Calculated properties

According to LAK ΔSCF on r2SCAN geometries, an O atom (neighbours Zn at 1.95 Å (which has 4 O), Zn at 2.01 Å (4 O), Zn at 2.01 Å (3 O), In at 2.08 Å (5 O); 2.77 Å from the defect) at an O vacancy (charge 0; the missing O was bonded to 1 In and 3 Zn; nearest metals Zn at 1.6 Å, Zn at 1.8 Å, In at 1.9 Å, Zn at 3.1 Å and Zn at 3.2 Å) in amorphous indium zinc oxide with an atomic In:Zn ratio of 1:3 (remark: not checked against measurements; a learned potential made the glass; it may ionize in a larger cell) has an oxygen 1s core-level binding energy minus its mean value in the film without defects of 0.00 eV.

At the HSE06 ΔSCF level, an O atom (bonded to 2 Zn at 1.95 to 1.96 Å and 2 In at 2.10 to 2.31 Å; 1.7 Å into the amorphous In3GaZn2O8 from the interface) in a stack of a-Al2O3 on a-In3GaZn2O8 (remark: atoms' shifts narrowly missed their lab check; one small model of the interface) shows an O 1s XPS peak shift towards higher binding energy from the average position inside the amorphous In3GaZn2O8 of 0.56 eV.

At the LAK ΔSCF on r2SCAN geometries level, an O atom (neighbours Ga at 1.88 Å (which has 4 O), In at 2.19 Å (6 O), In at 2.21 Å (5 O), In at 2.43 Å (5 O); 3.59 Å from the defect) at interstitial H (charge -1; as H on metal; nearest metals In at 1.9 Å, In at 2.2 Å, In at 2.5 Å, In at 3.4 Å and In at 3.6 Å) in amorphous In-Ga-Zn oxide (In:Ga:Zn = 10:1:1) (remark: not checked against measurements; a learned potential made the glass; usually not the lowest form at this charge; includes a lasting rearrangement of the glass; without the cell's charged background, about 0.2 eV higher per unit of positive charge) shows an oxygen 1s core-level binding energy minus its mean value in the film without defects of -0.01 eV.

According to RPBE ΔSCF on r2SCAN+rVV10 geometries, an O atom (bonded to C and Si) of intact adsorbed Si(OEt)4 on CoSi2(111) (bare, Si-Co-Si termination) (surface concentration Γ = 0.91 nm⁻²) (remark: not checked against measurements; the hole is probably overscreened in this small cell) has a core-level O 1s binding-energy shift (relative to O bonded to C and Si in gaseous Si(OEt)4, after adding the adsorbate-free surface's work function) of 0.01 eV.

At the PBEsol ΔSCF on HSE06 geometries level, an O atom (bonded to 3 Al at 1.73 to 1.94 Å; 2.5 Å from the defect's centre; 5.1 Å into the amorphous Al2O3 from the interface) at an O vacancy (charge +2; 5.1 Å into the amorphous Al2O3 from the interface) in a stack of a-Al2O3 on a-InGaZnO4 (remark: atoms' shifts narrowly missed their lab check; one small model of the interface; includes a wider rearrangement of the stack) shows a change in the same atom's O 1s binding energy on introducing the defect of 0.92 eV, a contribution of initial-state effects to the oxygen 1s XPS shift compared with the same atom without the defect of 1.04 eV and a final-state (screening) contribution to the O 1s binding energy shift relative to the same atom in the defect-free structure of -0.12 eV.

At the r2SCAN ΔSCF level, an O atom (of a hydroxyl; neighbours Ga at 1.93 Å (which has 4 O), Zn at 2.05 Å (4 O), In at 2.24 Å (6 O); H at 0.980 Å; 0.98 Å from the defect) at interstitial H (charge +1; as a hydroxyl; nearest metals Ga at 2.4 Å, Zn at 2.6 Å, In at 2.7 Å, Ga at 2.8 Å and In at 2.9 Å) in amorphous InGaZnO_x (In/Ga/Zn molar ratio 2/2/1) (remark: a learned potential made the glass; without the cell's charged background, about 0.2 eV higher per unit of positive charge) shows an oxygen 1s core-level binding energy minus its mean value in the film without defects of 1.98 eV.

According to PBEsol ΔSCF on r2SCAN+rVV10 geometries, an O atom (in Cl2HMoO2; bonded to Mo) of reacted MoO2Cl2 (turned into Cl2HMoO2 (with H from the slab, on Si)) on Si(110) surface with each outermost Si atom capped by one H atom (surface concentration Γ = 0.80 nm⁻²) (remark: not checked against measurements; other products may be lower; less sure, as electrons probably drifted into a level that the hole pulls down) has an O 1s BE shift (reference: O attached to Mo in MoO2Cl2 vapor) of -2.55 eV.

At the r2SCAN ΔSCF level, an O atom (bonded to 3 Hf at 2.03 to 2.16 Å; 2.2 Å from the defect's centre; 4.1 Å into the amorphous HfO2 from the electrode's outer plane) at an O vacancy (4.2 Å into the amorphous HfO2 from the electrode's outer plane) in a stack of TiN(001)/a-HfO2/TiN(001) stack with 5.2 extra O atoms per nm² (remark: atoms' shifts narrowly missed their lab check; one small model of the interface; the stack has a lower, rebuilt form; includes a wider rearrangement of the stack) shows a change in the same atom's O 1s binding energy on introducing the defect of 0.95 eV.

At the HSE06 ΔSCF on r2SCAN geometries level, an O atom (neighbours Ga at 1.87 Å (which has 5 O), Zn at 1.97 Å (4 O), In at 2.11 Å (6 O); 3.07 Å from the defect) at an O vacancy (charge 0; the missing O was bonded to 1 In, 1 Ga and 1 Zn; nearest metals In at 1.4 Å, Zn at 1.9 Å, Zn at 2.7 Å, Ga at 3.1 Å and In at 3.4 Å) in amorphous InGaZnO_x (In/Ga/Zn molar ratio 4/2/3) (remark: not checked against measurements; a learned potential made the glass) shows an oxygen 1s core-level binding energy minus its mean value in the film without defects of -0.98 eV.

According to PBEsol ΔSCF on HSE06 geometries, an O atom (bonded to 1 Ga at 1.87 Å, 1 Hf at 1.97 Å and 1 Zn at 2.01 Å; bonded to the added Hf; 1.4 Å into the amorphous InGa3Zn2O8 from the interface) at Hf on Ga's site with added H (charge +2; 2.5 Å into the amorphous InGa3Zn2O8 from the interface) in a stack of a-Al2O3 on a-InGa3Zn2O8 (remark: atoms' shifts narrowly missed their lab check; one small model of the interface; includes a wider rearrangement of the stack) has an O 1s XPS peak shift toward higher binding energy from the average position inside the amorphous InGa3Zn2O8 before the defect is introduced of -0.12 eV, an initial-state (IS) core-level shift ΔEIS of O 1s, with the mean binding energy inside the defect-free amorphous InGa3Zn2O8 taken as zero of -0.28 eV and a screening contribution to the O 1s binding-energy shift with respect to the average inside the a-InGa3Zn2O8 without the defect of 0.16 eV.

According to PBEsol ΔSCF on HSE06 geometries, an O atom (bonded to 1 Si at 1.62 Å and 2 Hf at 2.20 to 2.22 Å; 2.5 Å from the defect's centre; 0.2 Å into the amorphous HfO2 from the interface) at an O vacancy with added F (charge -1; 1.6 Å into the amorphous HfO2 from the interface) in a stack of a-HfO2 on a-SiO2 (remark: atoms' shifts narrowly missed their lab check; one small model of the interface; includes a wider rearrangement of the stack; atoms move off their sites) has a change in the same atom's O 1s binding energy on introducing the defect of -1.89 eV, a contribution of initial-state effects to the oxygen 1s XPS shift compared with the same atom without the defect of -1.28 eV and a final-state (screening) contribution to the O 1s binding energy shift relative to the same atom in the defect-free structure of -0.61 eV.

According to PBEsol ΔSCF on HSE06 geometries, an O atom (bonded to 2 Si at 1.61 to 1.63 Å with an angle of 134°; 0.4 Å into the amorphous HfO2 from the SiO2/HfO2 interface nearest the channel's upper face) in a stack of HfO2/SiO2 on Si(110) (remark: atoms' shifts narrowly missed their lab check; one small model of the interface; includes this model's interface dipole) has an O 1s CLS (ref. mean BE inside a-SiO2 on the upper channel surface) of 0.44 eV, an initial-state part of ΔEB(O 1s) w.r.t. the mean EB of interior sites in the amorphous SiO2 atop the channel of 0.45 eV and a final-state term of ΔBE(O 1s) vs. avg. BE inside a-SiO2 on the channel's top side of -0.01 eV.